Simulation summary

When the (11-20) surface of TaNbC2 [R-3m] (4.7 Å film) is calculated with DFT-PBEsol, the D(E) averaged from about 0.2 eV below to about 0.2 eV above EF is 0.617 states/eV per atom.

We ran DFT-PBE on Fe2SiP [Pmc21] and found that its D(E) averaged from about 0.2 eV below to about 0.2 eV above EF is 0.674 states/eV per atom.

We ran DFT (LDA) on a (110)-oriented bct elemental tin surface [I4/mmm, #139] (film 15.1 angstroms in thickness) and found that its D(E) averaged from about 0.2 eV below to about 0.2 eV above EF is 0.523 states/eV per atom.

When a (001)-oriented B20 manganese silicide surface [P2_13, #198] (film 4.5 angstroms in thickness) is calculated with DFT-PBEsol, the D(E) averaged from about 0.2 eV below to about 0.2 eV above EF is 0.639 states/eV per atom, the near-EF spin polarization is -21.34 % and the largest local spin magnetic moment μ_spin is 2.622 μB.

We ran DFT-r2SCAN on a (001)-oriented orthorhombic palladium monosilicide surface (film 9.1 angstroms in thickness) and found that its D(E) averaged from about 0.2 eV below to about 0.2 eV above EF is 0.459 states/eV per atom.

When a (001)-oriented NaCl-type lutetium monobismuthide surface (film 9.2 angstroms in thickness) is calculated with DFT-PBEsol, the D(E) averaged from about 0.2 eV below to about 0.2 eV above EF is 0.149 states/eV per atom.

We ran DFT-PBE on a (100)-oriented α-NbPd3 surface (film 3.9 angstroms in thickness) and found that its D(E) averaged from about 0.2 eV below to about 0.2 eV above EF is 1.172 states/eV per atom.

When a (11-20)-oriented ThAg2 surface [P6/mmm, #191] (film 4.8 angstroms in thickness) is calculated with DFT-PBEsol, the D(E) averaged from about 0.2 eV below to about 0.2 eV above EF is 1.170 states/eV per atom.

We ran DFT-PBE on WMo2CrN4 [P-3m1, #164] and found that its D(E) averaged from about 0.2 eV below to about 0.2 eV above EF is 0.462 states/eV per atom.

When the (11-20) surface of IrCu [P-6m2] (6.6 Å film) is calculated with WC, the D(E) averaged from about 0.2 eV below to about 0.2 eV above EF is 1.251 states/eV per atom.

When NbWMo [Fmm2, #42] is calculated with DFT-PBEsol, the D(E) averaged from about 0.2 eV below to about 0.2 eV above EF is 0.485 states/eV per atom and the mean Fermi speed is 8.062 10⁵ m/s.

We ran DFT (LDA) on the (001) surface of Zr [Fm-3m] (8.9 Å film) and found that its D(E) averaged from about 0.2 eV below to about 0.2 eV above EF is 1.904 states/eV per atom.